GeAs2Te4 (space group R-3m) by vdW-DF => calculated widest band gap in the vicinity of the Fermi level 0.325 eV, calculated HOMO-LUMO energy gap ΔE_HL 0.325 eV
Ag2InBSe4 (space group I-4), Ga substituting for In, 1-in-4 replacement by hybrid DFT (HSE06) => calculated widest band gap in the vicinity of the Fermi level 1.606 eV, calculated HOMO-LUMO energy gap ΔE_HL 1.606 eV
NbSi7N8O4 (space group P1), widely separated impurity pair by hybrid DFT (HSE06) => calculated widest band gap in the vicinity of the Fermi level 2.299 eV, calculated HOMO-LUMO energy gap ΔE_HL 1.883 eV, total magnetization of the cell 2 μB, maximum site-projected spin moment 0.486 μB, E(pair) − E(isolated defects) -0.420 eV
YTlP2Se6 (space group P2_1), neutral vacancy on the Se sublattice (site 2 of 6), supercell of 40 atoms by hybrid DFT (HSE06) => calculated widest band gap in the vicinity of the Fermi level 2.132 eV, calculated HOMO-LUMO energy gap ΔE_HL 2.132 eV
rhombohedral graphite (carbon) (space group R-3m), substitutional S atom, 1-in-64 replacement by hybrid DFT (HSE06) => calculated widest band gap in the vicinity of the Fermi level 0.274 eV, calculated HOMO-LUMO energy gap ΔE_HL 0.274 eV; vs observed: undoped C (diamond, Fd-3m): band gap = 5.47 eV (300 K)
Sn2F3Cl (space group P2_13), neutral vacancy on the Cl sublattice, supercell of 24 atoms by RS-DDH => calculated widest band gap in the vicinity of the Fermi level 3.343 eV, calculated HOMO-LUMO energy gap ΔE_HL 1.097 eV, total magnetization of the cell 0.999 μB, maximum site-projected spin moment 0.067 μB
Ta2O5 (space group Cmmm), Mo substituting for Ta, 12.5% Mo by DD-RSH-CAM (remark: doubtful: the cells may differ in a second way, such as a distortion that only some of them made, so their differences needn't come from the stated change) => calculated widest band gap in the vicinity of the Fermi level 3.474 eV, calculated HOMO-LUMO energy gap ΔE_HL 3.474 eV; vs observed: Ta2O5 (phase not stated): band gap = 4.0 eV (n-type)
β-gallium(II) selenide by hybrid DFT (HSE06) => calculated widest band gap in the vicinity of the Fermi level 1.918 eV, calculated HOMO-LUMO energy gap ΔE_HL 1.918 eV; vs observed: band gap = 2.04 eV (hexagonal)
Na3InP2O8 (space group C2/m), Se substituting for O (site 3 of 3), 1-in-24 replacement by GW (G0W0 from r2SCAN) => calculated widest band gap in the vicinity of the Fermi level 5.804 eV, calculated HOMO-LUMO energy gap ΔE_HL 5.804 eV
Mg2Ge2PAs3 (space group C2), Si substituting for Ge, 1-in-8 replacement by r2SCAN+D3(BJ)-ATM+SOC => calculated widest band gap in the vicinity of the Fermi level 1.502 eV, calculated HOMO-LUMO energy gap ΔE_HL 1.502 eV
La2ZnPtO6 (space group P2_1/c) by r2SCAN0+SOC => calculated widest band gap in the vicinity of the Fermi level 4.440 eV, calculated HOMO-LUMO energy gap ΔE_HL 4.440 eV
TlBi2Cl7 (space group P-1), In substituting for Tl, 1-in-4 replacement by hybrid DFT (HSE06) => calculated widest band gap in the vicinity of the Fermi level 3.904 eV, calculated HOMO-LUMO energy gap ΔE_HL 3.904 eV